## the gas-phase reaction TaF4(OtBu) → TaF3(OtBu) + F
a collision-limit estimate on PBE0-D3(BJ) results
remark: not checked against measurements
maximum possible log10 k∞ at 200 °C, k∞ in s⁻¹: -45.0
maximum possible log10 k∞ at 300 °C, k∞ in s⁻¹: -34.0
maximum possible log10 k∞ at 400 °C, k∞ in s⁻¹: -26.3

## V_O at the 180° domain wall parallel to (100) in the polar orthorhombic Pca2₁ phase of ZrO2, with the tetragonal pattern kept and the polar layers in register, charge +2, defect at (0.25, 0.75, 0.25) of the non-polar parent's cell, 3-fold O site, one defect per 51 Å² of wall, wall moving with oxygen staying in its cation tetrahedron
LDA on r2SCAN+rVV10 geometries results
remark: not checked against measurements; depends on the cell's width
DW migration barrier, defect-free, same wall area: 0.186 eV

## amorphous Ta2O5, one Ar atom, at one cell's bottleneck, centred 1.24 Å from the nearest atom of the undisturbed glass, closest contact Ar to O 2.64 Å
transition-state theory on r2SCAN+rVV10 results
remark: not checked against measurements; a learned potential made the glass; bonds of the glass change; one of the path's saddles is unconfirmed, so the barrier may be too low; uncertain by an order of magnitude or more; a real film may be far more permeable
log_10 of the 25 °C dilute-gas permeability through that cell, expressed in mol s⁻¹ m⁻¹ Pa⁻¹: -78.3
log_10 of the 200 °C dilute-gas permeability through that cell, expressed in mol s⁻¹ m⁻¹ Pa⁻¹: -54.5
log_10 of the 400 °C dilute-gas permeability through that cell, expressed in mol s⁻¹ m⁻¹ Pa⁻¹: -42.4

## gas-phase dissociative ionization e⁻ + CoMe(CO)2 → Co(CO)2⁺ + CH3 + 2 e⁻
CCSD(T)//ωB97X-D3(BJ) results
remark: not checked against measurements
Eth (thermochemical, 0 K): 8.90 eV

## Cl + SiHCl3 → HCl + SiCl3 (abstraction, gas phase)
transition-state theory with Eckart tunneling on ωB97M-V//ωB97X-D3(BJ) results
remark: overstated, as the saddle lies below the reactants
log₁₀ of the rate coefficient in cm³ molecule⁻¹ s⁻¹ at 100 °C in the high-pressure limit: -11.1
log₁₀ of the rate coefficient in cm³ molecule⁻¹ s⁻¹ at 200 °C in the high-pressure limit: -11.1
log₁₀ of the rate coefficient in cm³ molecule⁻¹ s⁻¹ at 300 °C in the high-pressure limit: -11.1
log₁₀ of the rate coefficient in cm³ molecule⁻¹ s⁻¹ at 400 °C in the high-pressure limit: -11.1

## bare W(110), reaction Mo(CO)6 → Mo(CO)5* + CO* at a full inhibitor layer of ethanethiol (bound by EtSH → C2H5S* + ½ H2; 6.1 per nm²), less one molecule per cell,, 1.48 nm² cell
optB88-vdW//r2SCAN+rVV10 results
remark: not checked against measurements; the inhibitors move aside, over an unknown barrier; the top may be a constrained point on the way into the layer
apparent barrier (transition state vs. separated reactants): -0.16 eV
shift of the transition-state energy by the inhibitor, inhibited less uninhibited surface, each at its best site: 4.34 eV

## InGaZnO4 (P2/m), Sn on Ga's site next to interstitial F, Ga and Zn ordered in rows, charge +1, spin 1/2, about Cs symmetry, nucleus: Ga with 4 O at 1.81 to 1.86 Å, 1.81 Å from the atom with the most spin
r2SCAN on HSE06 geometries results
nuclear quadrupole coupling constant (NQCC) of gallium-69: 17.3 MHz
integrated spin magnetization in the atom's Voronoi volume: -0.008 electrons

## AsIrLa (#109), r2SCAN structure
LAK results
areal ballistic conductance for transport normal to the (001) plane: 0.265 ×10¹⁵ S/m²
areal ballistic conductance for transport normal to the (100) plane: 0.324 ×10¹⁵ S/m²
areal ballistic conductance for transport normal to the (110) plane: 0.385 ×10¹⁵ S/m²
areal ballistic conductance for transport normal to the (101) plane: 0.336 ×10¹⁵ S/m²
areal ballistic conductance for transport normal to the (111) plane: 0.387 ×10¹⁵ S/m²

## beta-CSi, tin substituting for carbon (SnC), neutral, 1e20 defects/cm³
PBEsol (partly with r2SCAN force constants) + T-matrix and Boltzmann transport results
remark: the same calculation in r2SCAN missed its lab check; may not be converged in the phonon mesh
κL (300 K, defect mass perturbation only): 180 W m⁻¹ K⁻¹
lattice thermal conductivity at 300 K with defect scattering from force-constant changes only: 271 W m⁻¹ K⁻¹

## hydroxylated α-cristobalite SiO2(101) with 4.9 single silanols per nm², reaction O-H* + Si(nPr)(OMe)3 → O-Si(nPr)(OMe)2* + MeOH (first ligand exchange), 1.63 nm² cell
HSE06-D3(BJ)//r2SCAN+rVV10 results
remark: not checked against measurements
energy of adsorption before reaction, with negative values for bound states: -1.12 eV
energy of the separated products relative to the separated reactants: -0.91 eV
ΔE_rxn from the separated reactants to the separated products, at the most favourable site found: -1.07 eV
reaction energy ΔE, separated reactants → adsorbed products (before desorption): -1.30 eV
product desorption energy: 0.40 eV

## Cu (#225), Zr_Cu-C_i pair, 108-site supercell
DFT-r2SCAN results
remark: not checked against measurements
Eb of the most stable configuration found (Eb > 0 for attraction): 0.506 eV

## gas-phase reaction HfCp2Me2 + HF → HfCp2MeF + CH4
transition-state theory on r2SCAN-D4//PBE0-D3(BJ) results
remark: not checked against measurements; the reactants first form a complex; the barrier from the reactants' complex may be much higher
decadic logarithm of the rate per molecule (s⁻¹) at T = 200 °C with 100 Pa of the co-reactant: 3.2
decadic logarithm of the rate per molecule (s⁻¹) at T = 300 °C with 100 Pa of the co-reactant: 3.0
decadic logarithm of the rate per molecule (s⁻¹) at T = 400 °C with 100 Pa of the co-reactant: 2.9